The (100) surface of YSc2InN4 (I4/mmm) (4.6 Å film) was studied in PET-OMAD-S (machine-learned potential), where its surface energy equals 0.95 J/m2.